* Rh7V3, (100) slab, about 13 Å thick ({110} on the underlying cubic axes), with Au for the outermost Rh: HSE06 near-Fermi-level density of states (DOS, window half-width ≈ 0.2 eV) 0.503 states/eV per atom
* Hf5Zr3N2 [C2/c], neutral Hf vacancy (12-fold site), 40-atom cell, from the pure elements: r2SCAN energy of formation 2.7 eV
* Zn4CdSSe4 [No. 119]: PBEsol hole conductivity effective mass (directional harmonic mean) 0.235 m_0, GH 25.86 GPa, Hill Young's modulus EH 68.43 GPa, elastic constant C11 106.1 GPa, elastic constant C12 32.65 GPa
* Cu3Sr [No. 194]: r2SCAN lattice parameter a 4.173 Å, cell length c 10.47 Å, theoretical density 5.855 g/cc, mean distance to the closest neighbouring atom 2.572 Å, minimum interatomic distance 2.436 Å
* UPS [No. 129], (1 0 0) facet, 11.1 Å film: LDA+SOC near-Fermi-level density of states (DOS, window half-width ≈ 0.2 eV) 1.853 states/eV per atom, maximum atom-resolved spin moment 1.342 μB, largest single-atom μ_orb (magnitude) 1.719 μB
* TiTa3C4 [No. 166], (11-20) facet, 6.2 Å film: r2SCAN+SOC electron work function 4.2 eV
* K2Cd2SSe2 [C2/m]: PBEsol E_form -0.9 eV atom⁻¹
* Zn2ScGe [No. 123]: r2SCAN lattice parameter a 3.943 Å, cell length c 4.201 Å